Simulation summary

Formula & Space group & Method & Result & experiment \\
\hline
Sc2PS & R-3m & r2SCAN & lightness (L*) 57; CIE a* -2; CIELAB b* -9; CIELAB chroma C* 9 & - \\
Sr2Pt3Si5 & Ibam, No. 72 & r2SCAN & stiffness coefficient c44 74.5 GPa; stiffness coefficient c66 73.6 GPa & - \\
La3NiAg & C2/m, No. 12 & r2SCAN & cell volume per atom 29 Å³ per atom & - \\
Sc6AsP3S2 & C2/m, No. 12 & r2SCAN & N(EF) 0.28 per eV per atom & - \\
C24H21F2NO3 & P1, No. 1 & r2SCAN+rVV10 & mh at 2° to [100] 24 m_0; m* of holes at 15° from the c-axis 46 m_0 & - \\
chromium(II) orthophosphate (Cr3(PO4)2) & P21/c, No. 14 & r2SCAN+U & hole effective mass perpendicular to the ab plane 10 m_0; effective hole mass parallel to a 28 m_0 & - \\
Zr5Al3S & P63/mcm, No. 193 & r2SCAN & mean atoms-in-molecules (AIM) charge on Zr 1.12 e; mean atoms-in-molecules (AIM) charge on Al -1.35 e; mean atoms-in-molecules (AIM) charge on S -1.52 e & - \\
Mo5Sb4 & I4/m, No. 87 & r2SCAN & Mo 4d PDOS at EF (states/eV/Mo atom) 0.87; Sb 5s PDOS at EF (states/eV/Sb atom) 0.019; Sb 5p PDOS at EF (states/eV/Sb atom) 0.11 & - \\
Sr5YIn6 & Immm & r2SCAN & Y-site Vzz -3.74 ×10²¹ V/m²; ηQ(Y) 0.70 & - \\
RbSrNbO4 & P21/m & r2SCAN shifted to the HSE06 gap & static refractive index n(0) 1.70; high-frequency dielectric constant ε∞ 2.90; index of refraction n for 589 nm light 1.73; optical anisotropy Δn in the long-wavelength limit 0.081; double refraction for 589 nm light 0.087; Abbe number 40 & - \\
K2NiF4-type La2CoO4 & - & HSE06 & largest unsigned sphere-projected magnetic moment among cobalt sites 2.48 μB & La2CoO4 (Cmce): ordered moment 2.9 μB (for Co) \\
W10Si3B3 & Fmm2 & r2SCAN & lightness (L*) 83; CIE a* 2; CIELAB b* 11; CIELAB chroma C* 11 & - \\
Tl2MoI4Cl2 & P-1, No. 2 & r2SCAN+U+rVV10 & Tl-site Vzz -5.41 ×10²¹ V/m²; ηQ(Tl) 0.60; Mo-site Vzz -5.53 ×10²¹ V/m²; ηQ(Mo) 0.18; magnitude of CQ(Mo) 2.94 MHz; highest ν_NQR(Mo) 0.877 MHz & - \\
ZnCo2SbO6 & P1, No. 1 & r2SCAN+U & Co–O nearest-neighbor distance 1.93 Å; Sb–O nearest-neighbor distance 1.95 Å; Zn–O nearest-neighbor distance 1.98 Å & - \\
CsYI4 & C2/c & r2SCAN+rVV10 shifted to the HSE06 gap & static refractive index n(0) 1.79; high-frequency dielectric constant ε∞ 3.22; index of refraction n for 589 nm light 1.85; optical anisotropy Δn in the long-wavelength limit 0.018; double refraction for 589 nm light 0.023; Abbe number 18 & - \\
BaMg12Au6 & R-3m & r2SCAN & bulk modulus 46 GPa & - \\
KLuBeF6 & P21/m, No. 11 & HSE06 & calculated bandgap 9.8 eV & - \\
TlSr2YCu2O7 & Pmm2 & r2SCAN & valence-band separation Ev1 − Ev2 within the VBM spin channel 0.00 eV & - \\
Na3Pb2TcO6 & C2/m, No. 12 & r2SCAN & magnitude of ms(Tc) with SOC 1.29 μB; total spin magnetic moment with spin-orbit coupling 1.98 μB per formula unit & - \\
SrBi2SnO6 & R3, No. 146 & r2SCAN shifted to the HSE06 gap + SOC & E_onset (direct absorption, α = 1/μm) 3.54 eV; calculated E_onset − Eg 0.01 eV; E_onset (direct absorption, α = 10/μm) 3.59 eV; optical absorption coefficient for vertical transitions at a wavelength of 589 nm 0.00 per μm; maximum theoretical PV efficiency for a 0.5-micrometer-thick absorber (direct absorption only) 1.1 % & - \\
SrCaCd2Pb2 & P3m1 & r2SCAN & mean Bader atomic volume of strontium 20.9 Å3; mean Bader atomic volume of calcium 16.1 Å3; mean Bader atomic volume of cadmium 28.8 Å3; mean Bader atomic volume of lead 40.2 Å3 & - \\
BaCdSbH & P4/nmm, No. 129 & r2SCAN+rVV10 & mean Bader atomic volume of barium 27.3 Å3; mean Bader atomic volume of cadmium 22.7 Å3; mean Bader atomic volume of antimony 37.7 Å3; mean Bader atomic volume of hydrogen 12.2 Å3 & - \\
K2RaSnTe4 & I-42m, No. 121 & r2SCAN+rVV10 & bulk modulus 20 GPa & - \\
WMoB2 & Amm2 & r2SCAN & 450 nm reflectance 56 %; 550 nm reflectance 58 %; 633 nm reflectance 66 %; 650 nm reflectance 68 % & - \\